With SevenNet-0 (machine-learned potential), we obtain for LiCuAg2ZrSe4 [P-42m] (remark: doubtful: the cell and its end members may not have kept one structure) an enthalpy of mixing ΔH$_{mix}$ from the P-43m end members LiAg$_{3}$ZrSe$_{4}$ and LiCu$_{3}$ZrSe$_{4}$ of -14.80 meV/atom.